Calculated properties

Compound, Space group, System, Functional, Remark, Result
GaInSb2, Cm, "Al_{Ga} defect (6-fold site), 1 in every 8 substituted", PET-MAD-S 1.6 (machine-learned potential), -, substitution energy 0.1 eV
β-carborundum(110) surface, -, 13.9 Å film with H-terminated surfaces, r²SCAN+D3(BJ), -, ionization energy 5.3 eV
CuPt-ordered AsGa2P(11-20) surface, R3m, t_film = 9.7 Å, DFT-PBE, -, electron affinity 4.3 eV
CoPtSi2, Pmc21, -, MACE-MPA-0 (machine-learned potential), -, lowest optical phonon at the zone centre (negative if imaginary) 71.52 cm⁻¹
GeSb2Se4, R3m, -, DFT-HSE06, -, computed band gap 0.4 eV
Mo3SSe3Te4W, Pm, -, DFT (LDA), -, mean electron effective mass 0.86 m_e
LaIrGe3, I4mm, "(100) surface, 4.4 Å film", DFT-PBEsol, doubtful, density of states within about 0.2 eV of the Fermi level 0.645 states/eV per atom
CdS3SeZn3, Cm, -, Stillinger-Weber (force field), -, volume 22 Å³/atom
AlGaIn2P4, Cm, -, PET-MAD-S 1.6 (machine-learned potential), -, volume 23 Å³/atom
As2Fe2LiZn(110) surface, Pmma, t_film = 5.8 Å, DFT-PBE, doubtful, work function 4.5 eV
indium(II) telluride, R3m, "nanosheet, 1 monolayer", DFT-PBE, -, electron affinity 3.9 eV
CaMgS2, R-3m, "(11-20) surface, 5.7 Å film", DFT-PBEsol, -, surface energy 1.0 J/m2
AlIn3P2AsSb, Pmm2, -, DFT-PBE, -, computed band gap 0.0 eV
Al3CoNiPt, Amm2, -, DFT-PBEsol, -, formation energy -0.7 eV/atom
Pt4SSe3Te4, P3m1, "neutral Se interstitial, 36-atom cell", PBE+D3(BJ), -, density of states within about 0.4 eV of the Fermi level 0.359 states/eV per atom
VF2, P42/mnm, "(001) surface, 6.5 Å film", DFT-PBEsol, -, work function 2.4 eV
Si4TaW, -, "(010)-oriented slab, film thickness ca. 8 Å, Miller indices {001} in the underlying tetragonal lattice, Al substitution at the outermost Si positions", LDA (VWN), doubtful, density of states within about 0.2 eV of the Fermi level 0.513 states/eV per atom
Mo3Nb2(100) surface, C2/m, t_film = 19.6 Å, DFT-PBEsol, -, work function 3.7 eV
BrIRb2, P4/mmm, "Se_{I} defect, 1 in every 8 substituted", DFT-PBEsol, -, computed widest gap near the Fermi level 3.290 eV; computed gap between filled and empty levels 0.000 eV
HfSe2Te2Zr, P2/m, "nanosheet, 2-layer slab", optB88-vdW, -, work function 5.1 eV
GeSiO4, Pmn21, -, SevenNet-0 (machine-learned potential), -, volume 9 Å³/atom
Ge3Ru4Si, R3, "neutral Ge_{Si} defect, 32-atom simulation cell, with respect to the elemental phases", SevenNet-l3i5 (machine-learned potential), -, formation energy 0.7 eV
As2In6P3Sb(10-10) surface, P31m, t_film = 12.8 Å, MACE-MPA-0+D3(BJ) (machine-learned potential), -, surface energy 0.6 J/m2
MnPSe3, R-3, "sheet, 1 layer", rev-vdW-DF2, not the ground state, cleavage energy 0.3 J/m2